DFT results

Rb3ScP2 (Ibam) | r²SCAN | V/N 35 Å³/atom
VKTeO6 (C2, #5) | r²SCAN | calculated density 4.18 g/cm3 | cohesive energy 4.61 eV atom⁻¹
BiSrO2I (Cmcm, #63) | HSE (remark: without LO-TO splitting) | maximum zone-center phonon frequency (no LO-TO splitting) 549 cm^-1
Sr3Au2Te2 (R-3m) | GGA-PBE | calculated density 6.54 g/cm3 | energy relative to the most stable decomposition products 16 meV atom⁻¹ | cohesive energy 3.55 eV atom⁻¹ | density of states at the Fermi energy 0.10 per eV per atom
AgTeSe (P-3m1, #164) | r2SCAN+rVV10 | V/N 23 Å³/atom
Sn3SiS2F6 (P31m) | r2SCAN+rVV10 with independent particles and HSE06's gap | electronic contribution to the relative permittivity at the independent-particle level 5.47 | polarization-dependent absorption edge shift 0.12 eV | theoretical maximum solar cell efficiency for a film 500 nm thick 11.7 % | α(589 nm) 0.00 per μm
ThRuSi3 (I4mm) | r²SCAN | V/N 18 Å³/atom
Pb2NaSbS4 (Fmm2, #42) | r2SCAN+rVV10 | V/N 25 Å³/atom
Hg2Ge2O5 (C2, #5) | DD-r2SCANH with spin-orbit coupling | calculated electronic band gap 5.3 eV
alpha-sodium monouranate | r2SCAN, of the electrons alone, at long wavelengths | optical refractive index 1.892 | refractive index anisotropy (Δn) 0.471
Be2CuBS4 (Pc, #7), temperature: 300, bands: hse06, carriers: holes, doping: 19 | r2SCAN's bands fitted to HSE06's (with spin-orbit coupling) | SOC-included HSE06 gap of the input bands 3.37 eV
cesium niobate (CsNbO3) (P21/c, #14) | r²SCAN | magnetic moment 0.0 μB/atom
YNa3I6 (R3, #146) | r2SCAN+rVV10 | calculated electronic band gap 3.7 eV
BaBH4Br (R3m, #160) | r2SCAN+rVV10 (remark: without LO-TO splitting) | maximum zone-center phonon frequency (no LO-TO splitting) 2393 cm^-1
antimony oxybromide (SbOBr) (Ama2, #40), start: r²SCAN | GW (G0W0@r2SCAN) | calculated electronic band gap 3.4 eV
tetragonal inverse spinel zinc germanate | r²SCAN | formation energy per atom -1.8 eV atom⁻¹